First-principles data

InGa₃O₆ (R3̄), ordered R3̄ structure with 50% unlike-atom pairs / MACE-MPA-0 (machine-learned potential) / ΔE vs. R3 order 9.612 meV per atom
GaAl₃O₆ (R32) / PBE / ΔE vs. R3 order 7.613 meV per atom
ScGa₂AlO₆ (R3̄), ordered R3̄ structure with 100% unlike-atom pairs / r2SCAN (remark: doubtful: it includes the strain energy of another functional's geometry) / ΔE vs. R3 order 13.55 meV per atom
In₃ScO₆ (R3̄), ordered R3̄ structure with 12% unlike-atom pairs / PBE (remark: doubtful: it includes the strain energy of another functional's geometry) / ΔE vs. R3 order -5.910 meV per atom
Sc2InGaO6 (R-3), R-3 order with 100% unlike pairs / revTPSS (remark: doubtful: it includes the strain energy of another functional's geometry) / ΔE vs. R3 order 9.919 meV per atom
Na₂NbSbO₆ (R3̄), ordered R3̄ structure with 0% unlike-atom pairs / MACE-MPA-0 (machine-learned potential) / ΔE vs. R3 order -35.32 meV per atom
Ga3ScO6 (R-3), R-3 order with 50% unlike pairs / GFN1-xTB (tight binding) / ΔE vs. R3 order 15.96 meV per atom
In₃GaO₆ (R32), ordered R32 structure with 50% unlike-atom pairs / SevenNet-l3i5 (machine-learned potential) / ΔE vs. R3 order 18.45 meV per atom